Crystal & Symmetry & Case & Functional & Remark & Result \\
\hline
InAgIrZr & F$\bar{4}$3m & - & SCAN & - & theoretical bandgap energy 0.0 eV \\
Sr2Ir2AlSi & P4mm & -4.5% biaxial strain in the (001) plane & r²SCAN & - & lattice parameter along the a axis 4.064 Å; lattice parameter c 8.766 Å; density 7.050 g/cm^3; average nearest-neighbor distance ⟨d$_{NN}$⟩ 2.651 Å; shortest Ir nearest-neighbour distance 2.345 Å; longest center-to-vertex distance in the Ir coordination polyhedron 2.432 Å \\
NiPt$_2$Ir & Pmmm & - & PBEsol & - & lowest optical-branch frequency at the BZ center (negative for an imaginary mode) 93.44 cm^-1 \\
Cu$_2$Lu$_2$Sr$_2$SeS$_5$ & Cm & - & PET-OMAD-S (machine-learned potential) & - & bulk modulus K 58 GPa \\
AlNiPSe & R3m & - & r²SCAN & - & density of states within about 0.2 eV of the Fermi energy 0.822 states/eV per atom; average Fermi velocity 3.865 10⁵ m/s \\
HgAg$_2$SiSe$_3$Te & Cm & (001) in-plane biaxial strain of +1.5%, no out-of-plane cell relaxation & HSE06 & - & theoretical direct gap E$_g$,dir 0.804 eV; strain energy E$_s$ 3.662 meV atom⁻¹; average in-plane stress (tensile positive) 1.395 GPa \\
MoHf$_3$C$_4$ & Cmmm & - & HSE06 & - & bulk modulus K 277 GPa \\
AgYSrSe$_3$ & Cmcm & - & PBEsol & without LO-TO splitting & highest optical phonon frequency at Γ 193 cm^-1 \\
Cu$_4$MgTe$_2$Se$_3$ & P1 & - & PET-OMat-S (machine-learned potential) & - & G$_H$ 6.03 GPa; E$_{VRH}$ 17.45 GPa; Poisson's ratio (Voigt–Reuss–Hill average) 0.448; polycrystalline longitudinal elastic wave velocity v$_l$ 3.454 km/s; v$_t$ (polycrystal) 1.059 km/s; Debye temperature from elastic wave velocities 124.8 K \\
ZrHfCa$_2$P$_4$ & P2/m & - & MS-PBEl & - & V/N 21 Å³/atom \\
Ru$_5$WSi$_4$ & P4/mmm & - & optB88-vdW & - & V/N 13 Å³/atom \\
AlSb3S2Se4 & Cm & - & r²SCAN & - & ΔH$_f$ -0.4 eV per atom \\
WSe$_3$ & Imma & - & HISS & - & theoretical bandgap energy 0.0 eV \\
Mg7Sn & P-6m2 & - & PBEsol & - & ΔH$_f$ -0.1 eV per atom \\
VTiSiC3 & P3m1 & +2.4% shear strain between [11-20] and [1-100] & r²SCAN & without LO-TO splitting & highest optical phonon frequency at Γ 791 cm^-1 \\
AlSbAs$_2$ & Cm & - & HSE06 & doubtful: it includes the strain energy of another functional's geometry & ΔH$_f$ -0.1 eV per atom \\